{"formula": "BaSrZr2O6", "sg": "P4/mmm", "xc": "AM05", "remark": "doubtful: it includes the strain energy of another functional's geometry", "energy of mixing from BaZrO3 and SrZrO3 in the Pm-3m structure [meV/atom]": 1.343}